We ran r²SCAN on cubic Mn2SnN4 (Fd-3m) and found that its density is 6.33 g/cm^3 and its crystal binding energy relative to isolated atoms is 4.42 eV/atom.
We ran r2SCAN+D3 on triclinic Sb(AsF6)F2 (P1) and found that its ΔHf is -2.3 eV/atom.